Relaxed structures from a DFT study of the reaction Rh(CH2CHCH2)(CO)2* → Rh(CO)2* + CH2CHCH2* on Rh(211) precovered with 7.5 NH per nm²

They can include metastable forms and reference structures, such as a clean host or a free molecule. Learned potentials proposed many of the starting structures, and made any amorphous part.

A slab (H8N8Rh72), relaxed in rev-vdW-DF2 with the first 36 atoms held:
88
Lattice="10.4379 0 0 -2.0876 10.227 0 0 0 25" pbc="T T F"
Rh 9.394 0.852 6
Rh 7.307 2.557 6
Rh 5.219 4.261 6
Rh 3.131 5.966 6
Rh 1.044 7.67 6
Rh -1.044 9.375 6
Rh 3.479 0 6.778
Rh 1.392 1.704 6.778
Rh -0.696 3.409 6.778
Rh 7.654 5.114 6.778
Rh 5.567 6.818 6.778
Rh 3.479 8.523 6.778
Rh 5.915 0.852 7.556
Rh 3.827 2.557 7.556
Rh 1.74 4.261 7.556
Rh -0.348 5.966 7.556
Rh 8.002 7.67 7.556
Rh 5.915 9.375 7.556
Rh 0 0 8.334
Rh 8.35 1.704 8.334
Rh 6.263 3.409 8.334
Rh 4.175 5.114 8.334
Rh 2.088 6.818 8.334
Rh 0 8.523 8.334
Rh 2.436 0.852 9.112
Rh 0.348 2.557 9.112
Rh 8.698 4.261 9.112
Rh 6.611 5.966 9.112
Rh 4.523 7.67 9.112
Rh 2.436 9.375 9.112
Rh 6.959 0 9.89
Rh 4.871 1.704 9.89
Rh 2.783 3.409 9.89
Rh 0.696 5.114 9.89
Rh -1.392 6.818 9.89
Rh 6.959 8.523 9.89
Rh 7.303 2.548 10.65
Rh 5.227 4.265 10.634
Rh 3.142 5.974 10.634
Rh 9.381 0.854 10.651
Rh 1.034 7.665 10.663
Rh -1.054 9.365 10.664
Rh 1.372 1.694 11.418
Rh 9.717 3.388 11.45
Rh 7.642 5.094 11.412
Rh 5.545 6.822 11.429
Rh 3.466 8.517 11.416
Rh 1.395 10.222 11.384
Rh 5.904 0.809 12.175
Rh 3.818 2.559 12.165
Rh 1.743 4.27 12.174
Rh -0.341 5.974 12.183
Rh 7.995 7.673 12.218
Rh 5.896 9.346 12.178
Rh 6.294 3.413 13.037
Rh 4.21 5.082 12.997
Rh 2.05 6.735 13.041
Rh -0.062 8.512 13.051
Rh 8.287 10.202 13.058
Rh 8.32 1.73 13.185
Rh 2.472 0.872 13.729
Rh 6.562 5.917 13.681
Rh 8.688 4.359 13.757
Rh 0.448 2.568 13.882
Rh 4.524 7.58 13.886
Rh 2.361 9.328 13.965
Rh 4.87 1.744 14.44
N 9.708 1.152 14.481
Rh 2.922 3.415 14.473
Rh 0.671 5.093 14.583
Rh 9.034 6.843 14.611
Rh 6.944 8.456 14.596
Rh 4.782 10.219 14.581
N 6.836 2.056 14.694
N 2.727 7.516 14.687
N 0.519 9.425 14.706
H 9.489 0.851 15.442
H 7.201 2.521 15.535
N 1.276 3.435 15.508
N 9.343 5.119 15.502
N 5.209 8.557 15.523
H 2.476 7.19 15.63
H 0.165 9.143 15.631
N 8.184 7.905 15.981
H 1.101 3.144 16.479
H 9.131 4.801 16.458
H 4.905 8.272 16.462
H 7.833 7.46 16.845
